First-principles data

Calculations on In5Al2As4P3 (R3m) (+6.75% shear strain between [1-100] and [0001]) with DFT-r2SCAN yield a total energy per atom referenced to zero strain of 11.41 meV/atom and a shear stress τ of 2.141 GPa.

Calculations on beta-sodium disulfide (P6_3/mmc, #194) (+1% (0001) biaxial strain) with PET-OMat-S (machine-learned potential) yield a total energy per atom referenced to zero strain of 0.986 meV/atom and a mean in-plane stress (negative in compression) of 0.684 GPa.

Calculations on trigonal In3 Pd2 (P-3m1, #164) (+2.4% [0001] uniaxial strain, lateral dimensions fixed) with BLYP (remark: doubtful) yield a total energy per atom referenced to zero strain of 4.104 meV/atom.

With PET-OMAD-S+D3(BJ) (machine-learned potential), we obtain for Mg2H2O3 (P-3m1) (-3% uniaxial strain along [11-20], other dimensions held) a total energy per atom referenced to zero strain of 5.281 meV/atom and a uniaxial tensile stress (negative in compression) of -7.113 GPa.

Calculations on zinc-blende aluminum arsenide (F-43m, #216) (-0.75% (001) biaxial strain) with SG4 yield a total energy per atom referenced to zero strain of 0.884 meV/atom and a mean in-plane stress (negative in compression) of -0.810 GPa.

With DFT-PBEsol, we obtain for LiCdPTe4 (I-4) (-1.6% uniaxial strain along [110]) a total energy per atom referenced to zero strain of 0.338 meV/atom and a uniaxial tensile stress (negative in compression) of -0.218 GPa.

Calculations on trigonal Al2 P1 Sb1 (P3m1, #156) (+2% (0001) biaxial strain) with DFT-PBEsol yield a total energy per atom referenced to zero strain of 8.392 meV/atom and a mean in-plane stress (negative in compression) of 2.679 GPa.

With DFT-PBEsol, we obtain for hexagonal Ca2 I1 N1 (P6_3/mmc, #194) (+1% (10-10) biaxial strain) a total energy per atom referenced to zero strain of 1.563 meV/atom and a mean in-plane stress (negative in compression) of 1.118 GPa.

Calculations on tetragonal Al1 B2 N3 (I-4m2, #119) (+1% (001) biaxial strain) with DFT-PBEsol yield a total energy per atom referenced to zero strain of 2.592 meV/atom and a mean in-plane stress (negative in compression) of 5.898 GPa.

With vdW-DF2, we obtain for monoclinic Ag2 Cd1 S1 Sn1 Te3 (Cm, #8) (uniaxial strain ε = -3% along [010]) a total energy per atom referenced to zero strain of 3.264 meV/atom and a uniaxial tensile stress (negative in compression) of -0.961 GPa.

With DFT-PBEsol, we obtain for coesite (silica) (+2.4% (100) biaxial strain) a total energy per atom referenced to zero strain of 7.853 meV/atom and a mean in-plane stress (negative in compression) of 4.464 GPa.

With DFT-r2SCAN, we obtain for trigonal Mg1 Se3 Te1 Zn3 (P3m1, #156) (+0.5% (11-20) biaxial strain) a total energy per atom referenced to zero strain of 0.395 meV/atom and a mean in-plane stress (negative in compression) of 0.502 GPa.

Calculations on monoclinic Al1 Ga1 In2 S4 (Cm, #8) (+1% (010) biaxial strain, out-of-plane dimension fixed) with DFT-PBEsol yield a total energy per atom referenced to zero strain of 1.219 meV/atom and a mean in-plane stress (negative in compression) of 0.822 GPa.

With EAM (force field), we obtain for TaNi2Al (Fm-3m) (+0.5% biaxial strain in the (001) plane) a total energy per atom referenced to zero strain of 0.090 meV/atom and a mean in-plane stress (negative in compression) of 0.225 GPa.

Calculations on monoclinic Ga2 S2 Te1 (Cc, #9) (uniaxial strain ε = +1.5% along [100]) with DFT-r2SCAN yield a total energy per atom referenced to zero strain of 0.889 meV/atom and a uniaxial tensile stress (negative in compression) of 0.717 GPa.

Calculations on hexagonal Fe1 Ga2 Si1 (P6_3/mmc, #194) (-1.2% (0001) biaxial strain) with PET-OMat-S (machine-learned potential) yield a total energy per atom referenced to zero strain of 4.133 meV/atom and a mean in-plane stress (negative in compression) of -3.994 GPa.

With PET-OMAD-S (machine-learned potential), we obtain for trigonal Cs2 F6 In1 Li1 (P-3m1, #164) (applied [11-20]–[0001] shear of +1.5%) a total energy per atom referenced to zero strain of 0.058 meV/atom and a shear stress τ of 0.071 GPa.

With MACE-MPA-0 (machine-learned potential), we obtain for orthorhombic I4 K1 Rb3 (Cmmm, #65) (-2% (001) biaxial strain) a total energy per atom referenced to zero strain of 2.137 meV/atom and a mean in-plane stress (negative in compression) of -0.352 GPa.

With DFT-PBEsol, we obtain for triclinic In2 Mg1 Se6 Zn2 (P1, #1) (-1% (100) biaxial strain) a total energy per atom referenced to zero strain of 1.096 meV/atom and a mean in-plane stress (negative in compression) of -0.684 GPa.

Calculations on tetragonal Al2 As2 Ga1 P1 (I-4m2, #119) (uniaxial strain ε = +1% along [001]) with GFN1-xTB (tight binding) yield a total energy per atom referenced to zero strain of 0.396 meV/atom and a uniaxial tensile stress (negative in compression) of 0.578 GPa.

Calculations on tetragonal As1 B1 Si2 (I-42d, #122) (-0.5% (100) biaxial strain) with SOGGA yield a total energy per atom referenced to zero strain of 0.566 meV/atom and a mean in-plane stress (negative in compression) of -1.116 GPa.

Calculations on trigonal Cd1 Li1 Na1 O2 (P3m1, #156) (+3% (11-20) biaxial strain, out-of-plane dimension fixed) with DFT-PBEsol yield a total energy per atom referenced to zero strain of 9.859 meV/atom and a mean in-plane stress (negative in compression) of 3.978 GPa.

With CHGNet 0.3.0 (machine-learned potential), we obtain for B2 ruthenium aluminide (uniaxial strain ε = -4.5% along [111]) a total energy per atom referenced to zero strain of 13.43 meV/atom and a uniaxial tensile stress (negative in compression) of -7.884 GPa.

With SCAN+rVV10, we obtain for orthorhombic Al3 C2 Ga1 O2 (Fmm2, #42) (uniaxial strain ε = +1.6% along [010]) a total energy per atom referenced to zero strain of 2.070 meV/atom and a uniaxial tensile stress (negative in compression) of 3.686 GPa.